Task: estimate the r2SCAN result for substitutional Al on the Si site (Al_Si) (next to 2 C) in SnSi3CGe3 (Pmm2, no. 25) (16.7% Al-doped).
Answer: electronic DOS in a window of about ±0.4 eV centered on the Fermi energy 0.132 states/eV per atom